{"compound": "Na₃OCl(100) deposited on SnO₂(100), coincidence cell 3", "method": "r2SCAN+rVV10", "ideal work of separation (W_sep) [J/m²]": 1.49, "shortest interatomic distance across the interface [angstrom]": 1.98, "interface dipole Δ [eV]": -3.05}
{"compound": "P21/m TaSe3(10-1) on F-43m AlSb(110)", "method": "r2SCAN+rVV10", "remark": "this method failed a lab check: work of separation", "ideal work of separation (W_sep) [J/m²]": 0.262}
{"compound": "BaAgSb(0001) deposited on MoSe₂(0001)", "method": "r2SCAN+rVV10", "ideal work of separation (W_sep) [J/m²]": 0.478, "shortest interatomic distance across the interface [angstrom]": 3.25, "interface dipole Δ [eV]": -2.52}
{"compound": "Zn₂SnO₄(100) [spinel (110)] deposited on SrAl₄O₇(001)", "method": "r2SCAN+rVV10", "ideal work of separation (W_sep) [J/m²]": 1.82, "shortest interatomic distance across the interface [angstrom]": 1.75, "interface dipole Δ [eV]": 0.156}